4H-SiC (P63mc) at a substitutional Sn doping level of 3.8×10²⁰/cm³ (0.781% of Si lattice sites), periodic array of neutral dopants, site beside 4 C (hexagonal), at the undoped r2SCAN lattice, site symmetry 3m
functional: r2SCAN
remark: not checked against measurements; another form is close in energy, and other methods may prefer it
lattice strain along c if the cell were freed: 0.122 %
lattice strain perpendicular to c if the cell were freed: 0.124 %
linear lattice strain per dopant density: 3.26 Å³
computed change in the band gap from the dopants' lattice strain alone: 0.000 eV

4H-SiC (P63mc) with a substitutional B concentration of 3.0×10²¹/cm³ (6.25% of C lattice sites), periodic array of neutral dopants, site beside 4 Si (quasi-cubic), at the undoped r2SCAN lattice, site symmetry 3m
functional: r2SCAN
remark: not checked against measurements; another form is close in energy, and other methods may prefer it
lattice strain along c if the cell were freed: 0.813 %
lattice strain perpendicular to c if the cell were freed: 0.301 %
linear lattice strain per dopant density: 1.56 Å³
computed change in the band gap from the dopants' lattice strain alone: -0.025 eV

4H-SiC (P63mc) with Te on 2.78% of the C sites (1.3×10²¹ cm⁻³), periodic array of neutral dopants, site beside 4 Si (hexagonal), at the undoped r2SCAN lattice, site symmetry m
functional: r2SCAN
remark: not checked against measurements; another form is close in energy, and other methods may prefer it
lattice strain along c if the cell were freed: 1.001 %
lattice strain perpendicular to c if the cell were freed: 0.971 %
linear lattice strain per dopant density: 7.30 Å³
computed change in the band gap from the dopants' lattice strain alone: 0.000 eV

4H-SiC (P63mc) with P on 2.08% of the C sites (1.0×10²¹ cm⁻³), periodic array of neutral dopants, site beside 4 Si (hexagonal), at the undoped r2SCAN lattice, site symmetry 3m
functional: r2SCAN
remark: not checked against measurements; another form is close in energy, and other methods may prefer it
lattice strain along c if the cell were freed: 0.440 %
lattice strain perpendicular to c if the cell were freed: 0.405 %
linear lattice strain per dopant density: 4.13 Å³
computed change in the band gap from the dopants' lattice strain alone: -0.001 eV

Si₃Ge (P-4m2) at a substitutional Ga doping level of 1.5×10²¹/cm³ (4.17% of Si positions), ordered alloy, periodic array of neutral dopants, site beside 2 Si and 2 Ge, at the undoped r2SCAN lattice, site symmetry mm2
functional: r2SCAN
remark: not checked against measurements; another form is close in energy, and other methods may prefer it
lattice strain along c if the cell were freed: 0.155 %
lattice strain perpendicular to c if the cell were freed: 0.124 %
linear lattice strain per dopant density: 0.89 Å³
computed change in the band gap from the dopants' lattice strain alone: 0.007 eV

4H-SiC (P63mc) with a substitutional Te concentration of 3.0×10²¹/cm³ (6.25% of C lattice sites), periodic array of neutral dopants, site beside 4 Si (hexagonal), at the undoped r2SCAN lattice, site symmetry 3m
functional: r2SCAN
remark: not checked against measurements; another form is close in energy, and other methods may prefer it
lattice strain along c if the cell were freed: 2.439 %
lattice strain perpendicular to c if the cell were freed: 2.204 %
linear lattice strain per dopant density: 7.55 Å³
computed change in the band gap from the dopants' lattice strain alone: -0.008 eV

4H-SiC (P63mc) with a substitutional As concentration of 3.0×10²¹/cm³ (6.25% of Si lattice sites), periodic array of neutral dopants, site beside 4 C (quasi-cubic), at the undoped r2SCAN lattice, site symmetry 3m
functional: r2SCAN
remark: not checked against measurements; another form is close in energy, and other methods may prefer it
lattice strain along c if the cell were freed: 0.256 %
lattice strain perpendicular to c if the cell were freed: 0.356 %
linear lattice strain per dopant density: 1.07 Å³
computed change in the band gap from the dopants' lattice strain alone: 0.006 eV

4H-SiC (P63mc) with a substitutional B concentration of 1.0×10²¹/cm³ (2.08% of C lattice sites), periodic array of neutral dopants, site beside 4 Si (quasi-cubic), at the undoped r2SCAN lattice, site symmetry 3m
functional: r2SCAN
remark: not checked against measurements; another form is close in energy, and other methods may prefer it
lattice strain along c if the cell were freed: 0.201 %
lattice strain perpendicular to c if the cell were freed: 0.145 %
linear lattice strain per dopant density: 1.63 Å³
computed change in the band gap from the dopants' lattice strain alone: -0.003 eV